Crystal	Symmetry	Case	Theory	Remark	Result	lab value
CoNaKO3	P2_1, #4	-	r2SCAN+rVV10	-	formation energy -1.5 eV/atom	-
Au3BO3	R-3c	-	DFT-r2SCAN	-	magnetic moment 0.0 μB/atom	-
Cd2BiNaF8	I4/mmm, #139	-	DFT-r2SCAN	-	volume 14 Å³/atom	-
U3P2Te2	I2_13, #199	-	DFT-PBE	-	density 10.18 g/cm³; energy above competing phases 160 meV/atom; cohesive energy 5.07 eV/atom; states at Fermi level 1.57 per eV per atom	-
OsCsTeO6	P4_122, #91	gap: HSE06, wavelength: 589, thickness: 500	r2SCAN+rVV10	-	computed Kane energy of the transition across the least direct gap 0.04 eV	-
vacancy-ordered double perovskite HfRb2Br6	-	-	r2SCAN+rVV10	-	volume 33 Å³/atom	-
KLi3S2	P4/nmm	gap: HSE06, wavelength: 589, thickness: 500	an independent-particle absorption spectrum (r2SCAN+rVV10, shifted to HSE06's gap)	-	computed height of the onset of absorption above the band gap 0.20 eV; spread of the onset of absorption between polarisations 0.10 eV; absorption coefficient at 589 nm 0.00 per μm; limiting solar efficiency of a film 500 nm thick 0.0 %; refractive index at 589 nm 1.97; birefringence at 589 nm 0.016	-
rutile MoO2	P4_2/mnm, #136	-	r2SCAN+U	-	formation energy -2.1 eV/atom	formation enthalpy = -130 kcal/mol (tetragonal, TiO2 type, 298 K)
1111-type FeSrAsF	-	-	DFT-r2SCAN	-	density 5.37 g/cm³; energy above competing phases -41 meV/atom; cohesive energy 4.59 eV/atom	-
Li4K2Te3	P4/nmm, #129	-	DFT-r2SCAN	-	bulk modulus 23 GPa	-
VCrO3	R3c, #161	-	DFT-r2SCAN	-	computed band gap 0.0 eV	-
RuReO4	I41md	-	DFT-r2SCAN	-	largest atomic moment 0.32 μB; magnetisation 0.00 T; size of the spin polarisation at Fermi level 0.0 %; lead of parallel spins over the best other order -6.7 meV per magnetic atom	-
TlRb5O4	Pmmn, #59	-	DFT-r2SCAN	the crystal is unstable	energy to give off O2 3.92 eV per molecule	-
CePtSi	Pnma	-	DFT-r2SCAN	-	magnetic moment 0.0 μB/atom	-
Ce3La4O10Te2	I4/mmm, #139	-	DFT-PBE	-	volume 18 Å³/atom	-
C3O3N3Cl3	C2/c, #15	-	HSE06+D3	-	formation energy -0.3 eV/atom	-